DFT results

When Mn2Hg29Li4Se32 in Cmm2, #35 is calculated with r²SCAN+rVV10, the atomic volume is 28 Å^3/atom.

When RhAc in Cmcm, #63 is calculated with r²SCAN, the atomic volume is 26 Å^3/atom.

When DyICl2 in C2/m is calculated with r²SCAN+rVV10, the atomic volume is 34 Å^3/atom.

We ran r²SCAN on RuMnTe in F-43m, #216 and found that its atomic volume is 19 Å^3/atom.

We ran r²SCAN on Ta2ZrO7 in Pnna, #52 and found that its atomic volume is 12 Å^3/atom.

When Ga4As2O9 in Cccm, #66 is calculated with r²SCAN, the atomic volume is 12 Å^3/atom.

When Cu2Ni2Mn2MgSc2Sb5 in R3m, #160 is calculated with r²SCAN, the atomic volume is 20 Å^3/atom.

When Ca2Th2Ge3 in I213 is calculated with r²SCAN, the atomic volume is 27 Å^3/atom.